Task: estimate the vdW-DF-cx result for a neutral Fe vacancy defect (Vac_Fe) (site 1 of 2) in ZnFePO5 (P-1) (32-atom supercell).
Answer: calculated maximum gap around the Fermi energy 0.512 eV and calculated electronic gap between occupied and empty levels 0.512 eV